Calculated properties

formula & space group & system & functional & substitutional energy [eV] \\
\hline
Nb & Im-3m & substitutional tin impurity (SnNb), site fraction 1/32 & DFT (PBE) & -0.66 \\